{"formula": "Rh7Pt5", "sg": "C2/m", "xc": "DFT-PBEsol", "density of states within about 0.4 eV of the Fermi level [states/eV per atom]": 1.543, "shear modulus (Hill average) [GPa]": 136.0, "Young's modulus (Hill average) [GPa]": 353.3, "Poisson's ratio (Hill average)": 0.299}
{"formula": "Mg₃Pd₃In", "sg": "R-3m", "case": "Au substituting for Pd, on 1 of 12 sublattice sites", "xc": "hybrid DFT (HSE06)", "density of states within about 0.4 eV of the Fermi level [states/eV per atom]": 0.302}
{"formula": "CaMg₈Rh₄", "sg": "C2/m", "xc": "DFT-PBEsol", "density of states within about 0.4 eV of the Fermi level [states/eV per atom]": 0.538}
{"formula": "Ba₆Pt₂PdAu", "sg": "R3", "xc": "r²SCAN+rVV10", "density of states within about 0.4 eV of the Fermi level [states/eV per atom]": 0.587}
{"formula": "Cd₂Cu₃Ga", "sg": "P6₃/mmc", "xc": "mBEEF", "remark": "doubtful", "density of states within about 0.4 eV of the Fermi level [states/eV per atom]": 0.184}
{"formula": "TiWN2", "sg": "P3m1", "case": "O substituting for N (next to 1 Ti and 3 W), 25% O", "xc": "optB88-vdW", "density of states within about 0.4 eV of the Fermi level [states/eV per atom]": 0.528}
{"formula": "NbPd₁₄Zn", "sg": "P4/mmm", "xc": "r²SCAN+D3(BJ)-ATM", "density of states within about 0.4 eV of the Fermi level [states/eV per atom]": 0.931}
{"formula": "ZrNb2N3", "sg": "P-6m2", "case": "O substituting for N (site 1 of 3), 1 in 24", "xc": "DFT (r2SCAN)", "density of states within about 0.4 eV of the Fermi level [states/eV per atom]": 0.294}
{"formula": "CdHg₂Te₃", "sg": "F222", "case": "Ga substituting for Hg, on 1 of 10 sublattice sites", "xc": "BEEF-vdW", "density of states within about 0.4 eV of the Fermi level [states/eV per atom]": 0.374}
{"formula": "Sr₄CaCdAl₁₄", "sg": "I-42m", "xc": "hybrid DFT (HSE06)", "density of states within about 0.4 eV of the Fermi level [states/eV per atom]": 0.277}
{"formula": "CaY2InN", "sg": "P4/mmm", "case": "Hf substituting for Ca, 16.7% Hf", "xc": "TASK", "density of states within about 0.4 eV of the Fermi level [states/eV per atom]": 0.242}
{"formula": "TiMo₅Pt₂", "sg": "P-4m2", "case": "Nb substituting for Ti, on 1 of 4 sublattice sites", "xc": "DFT (r2SCAN)", "density of states within about 0.4 eV of the Fermi level [states/eV per atom]": 0.981}
{"formula": "Mg₇AlPt₄", "sg": "C2", "case": "pair arrangement: intermediate", "xc": "DFT (r2SCAN)", "density of states within about 0.4 eV of the Fermi level [states/eV per atom]": 0.318}
{"formula": "Hf₅TiN₅", "sg": "C2/m", "xc": "optB88-vdW", "density of states within about 0.4 eV of the Fermi level [states/eV per atom]": 0.404}
{"formula": "Sr₂NiGe", "sg": "R3m", "xc": "HSE03", "density of states within about 0.4 eV of the Fermi level [states/eV per atom]": 0.672}
{"formula": "Ru₃Rh₄Co₇", "sg": "P3m1", "case": "Cu substituting for Rh (site 4 of 4), 25% Cu doping", "xc": "optB86b-vdW", "density of states within about 0.4 eV of the Fermi level [states/eV per atom]": 1.172, "spin polarisation near the Fermi level [%]": -15.67, "net spin moment of the cell [μB]": 11.14, "largest spin moment on one atom [μB]": 1.698}
{"formula": "ordered In₀.₈Ga₀.₂Te₀.₈Se₀.₂", "sg": "Imm2", "case": "neutral antisite In on the Te sublattice (site 2 of 4), 30-atom supercell", "xc": "DFT (r2SCAN)", "density of states within about 0.4 eV of the Fermi level [states/eV per atom]": 0.347}
{"formula": "YCuAl₂", "sg": "C2/m", "xc": "PBEsol+U", "density of states within about 0.4 eV of the Fermi level [states/eV per atom]": 0.527}
{"formula": "YTi₂Co₃", "sg": "P4/mmm", "case": "Hf substituting for Ti, on 1 of 8 sublattice sites", "xc": "AM05", "density of states within about 0.4 eV of the Fermi level [states/eV per atom]": 1.043, "spin polarisation near the Fermi level [%]": -2.02, "net spin moment of the cell [μB]": 1.908, "largest spin moment on one atom [μB]": 0.335}
{"formula": "La₂Ru₃RhGe₄", "sg": "P-4m2", "case": "neutral Ge vacancy (next to 1 Ge and 4 Ru), 30-atom supercell", "xc": "DFT (r2SCAN)", "density of states within about 0.4 eV of the Fermi level [states/eV per atom]": 0.546}
{"formula": "Rh₃Cu", "sg": "P-6m2", "case": "neutral Rh vacancy (next to 3 Cu and 9 Rh), 36-atom supercell", "xc": "DFT-PBEsol", "remark": "doubtful: the average over energy may be far from the value at the Fermi level itself, and can even change the other way", "density of states within about 0.4 eV of the Fermi level [states/eV per atom]": 1.437}
{"formula": "spinel Yb₂MnS₄", "case": "neutral antisite Yb on the Mn sublattice, 28-atom supercell", "xc": "mTASK", "remark": "4f moments left out", "density of states within about 0.4 eV of the Fermi level [states/eV per atom]": 0.192, "spin polarisation near the Fermi level [%]": -14.31, "net spin moment of the cell [μB]": 15.27, "largest spin moment on one atom [μB]": 4.481}
{"formula": "hexagonal TiB₂", "case": "F substituting for B, on 1 of 16 sublattice sites", "xc": "DFT (r2SCAN)", "density of states within about 0.4 eV of the Fermi level [states/eV per atom]": 0.220}
{"formula": "Ca₄Al₃Si", "sg": "Pmm2", "xc": "AM05", "density of states within about 0.4 eV of the Fermi level [states/eV per atom]": 0.624}